Compound; System; Functional; Theoretical electronic band gap of the fully Na-deintercalated structure [eV]
alpha′-NaV2O5; element: Na; r2SCAN+U; 2.31